Simulation summary

Task: estimate the DFT (r2SCAN) result for AgBCuGaO4 [I-4, no. 82].
Answer: ΔHf -1.5 eV atom⁻¹

Task: estimate the MACE-MPA-0 (machine-learned potential) result for C2CaO6Sr [R-3, no. 148].
Answer: ΔHf -2.5 eV atom⁻¹

Task: estimate the MS1 result for SrPtSn2Si [I4mm].
Answer: ΔHf -0.6 eV atom⁻¹

Q: What does PET-OMat-S (machine-learned potential) give for AsCs2LiNa3P [Pm, no. 6]?
A: The ΔHf is -0.4 eV atom⁻¹.

Q: What does PET-OMat-S (machine-learned potential) give for AlPd7 [Fm-3m, no. 225]?
A: The ΔHf is -0.3 eV atom⁻¹.

Q: What does MS2 give for Au7Pt [Fm-3m, no. 225]?
A: The ΔHf is 0.0 eV atom⁻¹.

Task: estimate the PET-MAD-S 1.6 (machine-learned potential) result for AlAsGa3N3 [Pm, no. 6].
Answer: ΔHf -0.5 eV atom⁻¹

Task: estimate the PET-OMAD-S (machine-learned potential) result for AlScSe3TeZn [P1, no. 1].
Answer: ΔHf -0.9 eV atom⁻¹